Calculations on Br3 N1 Nd1 Y1 [C2/m] with r2SCAN+rVV10 (remark: 4f levels left out) yield a calculated E$_{g}$ (direct) of 2.67 eV.
With r2SCAN, we obtain for the calcium copper phosphide CaCuP$_{2}$ [Cmcm] an unscreened plasma frequency of 6.11 eV, an rms band velocity at the Fermi level of 10.0 ×10⁵ m/s, a λ × ρ$_{0}$ of 14.0 ×10⁻¹⁶ Ω m², a lowest free-carrier plasma energy of 1.47 eV, a largest principal value of ω$_{p}$ of 8.71 eV and a figure of merit ρλ along the optimal transport axis of 7.59 ×10⁻¹⁶ Ω m².